crystal  space group  case  theory  remark  Ev(GaAs) − Ev at the HSE06 level [eV]
Ti3GeO8  C222  (101) surface  band alignment (HSE06, as a correction to r²SCAN)  about 1.0 eV less on a face of like energy  3.03